{"formula": "SrIr₄Ga₂Ge₄", "case": "film with its surfaces parallel to the (001) planes, thickness: approx. 9 Å, indexing: ordered cell", "xc": "PBEsol", "lattice constant a [Å]": 6.649, "average nearest-neighbor distance [Å]": 2.478, "thickness between the outermost atoms [Å]": 8.155}
{"formula": "ordered Ba₀.₅Ca₀.₅O", "sg": "P4/mmm", "xc": "HSE06", "crystallographic density Dx [g cm⁻³]": 4.842, "average nearest-neighbor distance [Å]": 2.611, "average distance d_avg from Ba to the 6 nearest atoms [Å]": 2.618, "average distance d_avg from Ca to the 6 nearest atoms [Å]": 2.618}
{"formula": "ThNCl (thorium nitride chloride)", "sg": "P4/nmm", "case": "(100) face, 12.1 Å slab", "xc": "HSE12+SOC", "ionisation energy [eV]": 5.3}
{"formula": "TaNbWAl9", "sg": "Fmm2", "case": "neutral W-on-Al antisite (next to 8 Al, 2 Nb and 2 Ta), 36-atom cell, from the pure elements", "xc": "HSE06", "remark": "doubtful: it includes the strain energy of another functional's geometry", "formation enthalpy [eV]": 2.0}
{"formula": "Sc₆Zn₅Sn", "case": "film with its surfaces parallel to the (010) planes, ≈7-Å-thick layer, film plane {110} in the underlying cubic frame, outermost Sc exchanged for Zr", "xc": "PBEsol", "average nearest-neighbor distance [Å]": 2.864, "thickness between the outermost atoms [Å]": 4.845, "substituent–host NN distance in the slab [Å]": 2.838}
{"formula": "InSeS", "sg": "P2₁/c", "case": "neutral interstitial H (Hᵢ), 24-atom supercell", "xc": "r2SCAN", "maximum host-atom displacement [Å]": 0.466}
{"formula": "Nb (niobium metal)", "xc": "HSE06", "electronic DOS in a window of about ±0.4 eV centered on the Fermi energy [states/eV per atom]": 1.232}
{"formula": "SrYAgSTe2", "sg": "Cmcm", "case": "(010) surface, 14.3 Å film", "xc": "HSE06", "surface energy per unit area [J/m2]": 0.5}
{"formula": "In₂GaTe₂Se", "sg": "I4mm", "case": "neutral vacant Te site (VTe) (next to 1 Ga and 5 In), 30 atoms per supercell, pure elements as reference", "xc": "SCAN", "remark": "doubtful: it includes the strain energy of another functional's geometry", "formation enthalpy [eV]": 1.0}
{"formula": "Ta5Ga3", "sg": "I4/mcm", "case": "(101) surface, 11.3 Å film", "xc": "HSE06", "work function Φ [eV]": 4.3}
{"formula": "Ag₂HfCl₆", "case": "neutral vacant Hf site (VHf) in a sheet, 36 atoms per supercell, pure elements as reference", "xc": "PBEsol", "formation enthalpy [eV]": 9.4}
{"formula": "Y₆AsSe₅", "sg": "C2/m", "case": "neutral vacant Se site (VSe) (site 2 of 3), 36-atom supercell", "xc": "HSE06", "electronic DOS in a window of about ±0.4 eV centered on the Fermi energy [states/eV per atom]": 0.417}
{"formula": "L12 TiPt₃", "sg": "Pm3̄m", "case": "substitutional Cu impurity at the Ti site (CuTi), 1 out of 8", "xc": "PBEsol", "remark": "doubtful", "energy of substitution [eV]": 2.0}
{"formula": "In₃Ga₃PSb₅", "sg": "Cm", "case": "neutral interstitial H (Hᵢ), 36 atoms per supercell, pure elements as reference", "xc": "PET-MAD-S 1.6 (machine-learned potential)", "formation enthalpy [eV]": 1.0}
{"formula": "WVO4", "sg": "I41md", "case": "(110) surface, 4.7 Å film", "xc": "HSE06", "electron affinity [eV]": 4.6}
{"formula": "CaBi", "sg": "P6₃/mmc", "case": "(101̄0) face, 12.6 Å slab", "xc": "PBEsol", "remark": "doubtful", "work function Φ [eV]": 2.8}
{"formula": "Y3AuZn2", "sg": "P-3m1", "case": "Cd substituting for Au, 1 in 6", "xc": "PBEsol", "electronic DOS in a window of about ±0.4 eV centered on the Fermi energy [states/eV per atom]": 0.836}
{"formula": "NbSe₂ (niobium(IV) selenide)", "sg": "P6₃/mmc", "xc": "rev-vdW-DF2", "electronic DOS in a window of about ±0.4 eV centered on the Fermi energy [states/eV per atom]": 0.629}
{"formula": "VPd₂Ag", "sg": "P4/mmm", "case": "(110) face, 7.8 Å slab", "xc": "r2SCAN", "calculated energy band gap [eV]": 0.0}
{"formula": "Ta₃W₂C₅", "sg": "Immm", "case": "(010) face, 6.6 Å slab", "xc": "HSE06", "work function Φ [eV]": 3.6}
{"formula": "CsSrSb", "sg": "P4/nmm", "xc": "optB88-vdW", "elastic stiffness c44 [GPa]": 3.92, "polycrystalline Poisson's ratio ν (Hill average)": 0.312, "polycrystalline longitudinal sound velocity [km/s]": 2.579, "vt (polycrystal) [km/s]": 1.349, "Debye characteristic temperature from elastic data [K]": 123.2}
{"formula": "Zn₂CdBeS₂Te₂", "sg": "Pm", "xc": "r2SCAN", "energy of mixing ΔE_mix (reference states: Cd₃BeS₂Te₂ and Zn₃BeS₂Te₂, both in space group Pm) [meV/atom]": -2.750}
{"formula": "famatinite Cu₃SbS₄", "sg": "I4̄2m", "case": "substitutional Te impurity at the Sb site (TeSb), 1 out of 4", "xc": "r2SCAN", "lattice constant a [Å]": 5.386, "lattice parameter c [Å]": 10.75, "avg. dopant–NN distance (4 neighbors) [Å]": 2.556, "change in average atomic volume [%]": 0.676}
{"formula": "TaSn", "case": "(001) film, about 11 Å thick, with Ge for the outermost Sn", "xc": "HSE06", "electronic DOS in a window of about ±0.2 eV centered on the Fermi energy [states/eV per atom]": 0.355}